Task: estimate the LDA result for Cd8Se4Te3S (space group R3m) (remark: doubtful: it includes the strain energy of another functional's geometry).
Answer: energy relative to the composition-weighted average of Cd<sub>2</sub>SeTe and Cd<sub>2</sub>SeS in their R3m forms 7.487 meV atom⁻¹